1. Ca4YSe5 (I4/m): DFT-PBEsol density of states within about 0.4 eV of the Fermi level 0.234 states/eV per atom
2. SnY$_{3}$Te$_{2}$ (#12), Bi incorporated on the Y sublattice (BiY) (site 2 of 2), 1 in 15: DFT-PBEsol density of states within about 0.4 eV of the Fermi level 0.343 states/eV per atom
3. Cu$_{3}$TiTe$_{3}$Se (#160), I incorporated on the Te sublattice (ITe), 1 in 12: DFT-HSE06 density of states within about 0.4 eV of the Fermi level 0.470 states/eV per atom
4. Sr$_{5}$Ge$_{3}$ (#140), As incorporated on the Ge sublattice (AsGe) (9-fold site), 1 in 12: DFT-r2SCAN density of states within about 0.4 eV of the Fermi level 0.323 states/eV per atom
5. Y$_{4}$P$_{3}$Se (#139), neutral P self-interstitial ($\mathrm{P_{i}}$), 32-atom cell: DFT-PBEsol density of states within about 0.4 eV of the Fermi level 0.259 states/eV per atom
6. Mo$_{2}$W$_{5}$C$_{7}$ (#187), Zr incorporated on the W sublattice (ZrW) (site 1 of 3), 6.67% Zr: rMGGAC density of states within about 0.4 eV of the Fermi level 0.208 states/eV per atom
7. Hf2Cr3Si (P63/mmc): rev-vdW-DF2 density of states within about 0.4 eV of the Fermi level 0.928 states/eV per atom
8. Sc4IrCu2Al (R-3m): DFT-PBEsol density of states within about 0.4 eV of the Fermi level 0.621 states/eV per atom
9. Ta2W2Ir (I4/mmm): HSEsol+SOC density of states within about 0.4 eV of the Fermi level 0.554 states/eV per atom
10. CrTiAs (#189), neutral As-on-Ti antisite defect (AsTi), 27-atom cell: HSE12 density of states within about 0.4 eV of the Fermi level 0.252 states/eV per atom, spin polarisation near the Fermi level -10.68 %, net spin moment of the cell 18.58 μB, largest spin moment on one atom 3.133 μB
11. PdTiZr (#107), Sc incorporated on the Ti sublattice (ScTi), 1 in 9: DFT-r2SCAN density of states within about 0.4 eV of the Fermi level 0.753 states/eV per atom
12. NiScP (#62): DFT-HSE06 density of states within about 0.4 eV of the Fermi level 0.101 states/eV per atom
13. Mo$_{2}$O$_{2}$I$_{7}$Cl (#1): r2SCAN+rVV10 density of states within about 0.4 eV of the Fermi level 0.457 states/eV per atom
14. Nb$_{3}$Ti$_{3}$Si$_{4}$ (#38): HSEsol density of states within about 0.4 eV of the Fermi level 0.260 states/eV per atom
15. θ-tantalum nitride (#187), H incorporated on the N sublattice (HN), 5.56% H: DFT-r2SCAN density of states within about 0.4 eV of the Fermi level 0.206 states/eV per atom
16. Sc4PAsBi2 (P2/m), neutral Bi vacancy (site 2 of 2), 32-atom cell: DFT (LDA) density of states within about 0.4 eV of the Fermi level 0.424 states/eV per atom